Compound & Case & experimental value & Method & Conduction band minimum below the vacuum level [eV] \\
\hline
B4 magnesia & (11$\bar{2}$0) surface, d$_{slab}$ = 9.9 Å & MgO (Fm-3m): electron affinity 0.85 eV & LDA & 2.89 \\